clean Mo(110) compared with amorphous SiO2 with an OH density of 4.1 nm⁻², initial uptake of tetrakis(dimethylamido)titanium with no inhibitor, precursor pressure of 10 Pa by transition-state theory on optB88-vdW//r²SCAN+rVV10 (no better than guessing on published processes) (remark: r2SCAN+rVV10 missed its lab check on sticking probabilities; first steps on ideal surfaces, not a film's selectivity; one patch of a glass that a learned potential made; the slab has a lower form; this approach missed its lab check on selectivity; uptake on Mo(110) may be too high; uptake on SiO2 may be too high) → base-10 logarithm of the uptake rate on Mo(110) relative to SiO2 at 150 °C 0.0, base-10 logarithm of the uptake rate on Mo(110) relative to SiO2 at 250 °C 0.0, base-10 logarithm of the uptake rate on Mo(110) relative to SiO2 at 350 °C 0.0